Calculated properties

| Compound | Space group | System | experiment | Functional | Strong-absorption onset (α = 10 μm⁻¹) [eV] | R at 589 nm [%] | n(589 nm) | Optical extinction coefficient at a wavelength of 589 nm | n(193 nm) | Optical extinction coefficient at a wavelength of 193 nm |
|---|---|---|---|---|---|---|---|---|---|---|
| gallium(III) phosphate (GaPO4) | I-4 | - | GaPO4 (cristobalite type): refractive index = 1.56 (at 589 nm) | r²SCAN | 6.910 | 4.656 | 1.550 | 0.000 | 1.807 | 0.020 |
| SiGe | P21 | 2 + 2 superlattice | - | HSE06 | 1.921 | 51.94 | 5.938 | 1.136 | 1.102 | 2.854 |
| CsScCdS3 | Cmcm | - | - | HSE12s | 3.824 | 15.81 | 2.320 | 0.000 | 2.289 | 1.285 |
| BaMg2Sb2 | I4/mmm | - | - | r²SCAN+D3(BJ) | 1.974 | 41.50 | 4.427 | 0.903 | 0.834 | 2.121 |